DFT results

formula  space group  method  shear modulus [GPa]  Young's modulus [GPa]
Al$_{2}$CsGe$_{2}$Ir$_{4}$  #123  r2SCAN meta-GGA  51  122
Al$_{19}$B$_{42}$HfZr  #6  r2SCAN meta-GGA  117  292